{"compound": "a shorted capacitor of polar (Pca21) Hf0.5Zr0.5O2 (001) between Ti-ended TiN(111) electrodes", "system": "8 cation planes thick, ordered alloy, rock-salt TiN strained to fit the film, abrupt single-domain model, polarization counted from cubic fluorite, with Nb in place of all the outermost cations and 1/2 O added for each outermost cation at its top interface", "method": "PBEsol on r²SCAN+rVV10 geometries", "remark": "not checked against measurements; such voltages were far off in lab checks, mostly with the wrong sign", "built-in potential difference at zero D field (electron SBH, top minus bottom) [V]": 0.84}
{"compound": "a shorted capacitor of wurtzite AlN (0001) between Pt(111) electrodes", "system": "8 cation planes thick, fcc Pt strained to fit the film, abrupt single-domain model, with 1/3 N removed and 1/3 O added for each outermost cation at its top interface", "method": "RPBE on r²SCAN+rVV10 geometries", "remark": "not checked against measurements; an electrode reconstructed; such voltages were far off in lab checks, mostly with the wrong sign", "built-in potential difference at zero D field (electron SBH, top minus bottom) [V]": -0.43}
{"compound": "ferroelectric Pca2_1 ZrO2(111) film sandwiched between Ru(0001) electrodes under short-circuit conditions", "system": "6 cation planes thick, hcp Ru strained to fit the film, abrupt single-domain model, polarization counted from cubic fluorite, with 1/2 O removed and 1/2 F added for each outermost cation at its top interface", "method": "RPBE on r²SCAN+rVV10 geometries", "remark": "not checked against measurements; such voltages were far off in lab checks, mostly with the wrong sign", "built-in potential difference at zero D field (electron SBH, top minus bottom) [V]": -0.13}
{"compound": "a shorted capacitor of wurtzite AlN (0001) between Ti-ended TiN(111) electrodes", "system": "8 cation planes thick, rock-salt TiN strained to fit the film, abrupt single-domain model, with 2/3 N added for each outermost cation at its top interface", "method": "RPBE on r²SCAN+rVV10 geometries", "remark": "not checked against measurements; an electrode reconstructed; such voltages were far off in lab checks, mostly with the wrong sign", "built-in potential difference at zero D field (electron SBH, top minus bottom) [V]": 0.66}
{"compound": "a shorted capacitor of wurtzite AlN (0001) between Ru(0001) electrodes", "system": "8 cation planes thick, hcp Ru strained to fit the film, abrupt single-domain model, with 2/3 N added for each outermost cation at its top interface", "method": "TASK on r²SCAN+rVV10 geometries", "remark": "not checked against measurements; such voltages were far off in lab checks, mostly with the wrong sign", "built-in potential difference at zero D field (electron SBH, top minus bottom) [V]": -0.73}
{"compound": "ferroelectric Pca2_1 ZrO2(001) film sandwiched between Mo(110) electrodes under short-circuit conditions", "system": "8 cation planes thick, bcc Mo strained to fit the film, abrupt single-domain model, polarization counted from cubic fluorite, with 1/2 H added for each outermost cation at its top interface", "method": "TASK on r²SCAN+rVV10 geometries", "remark": "not checked against measurements; such voltages were far off in lab checks, mostly with the wrong sign", "built-in potential difference at zero D field (electron SBH, top minus bottom) [V]": 0.02}
{"compound": "T-phase (P4mm) PbTiO3 (001) layer between two grounded Al (001) contacts", "system": "16 cation planes thick, ending in TiO2 below and PbO above, fcc Al strained to fit the film, abrupt single-domain model", "method": "LDA on r²SCAN+rVV10 geometries", "remark": "not checked against measurements; carriers spilled into the film in r2SCAN+rVV10, so barriers and fields reflect a pinned band edge, not the interface; an electrode reconstructed; sensitive to the k-mesh; such voltages were far off in lab checks, mostly with the wrong sign", "built-in potential difference at zero D field (electron SBH, top minus bottom) [V]": 0.56}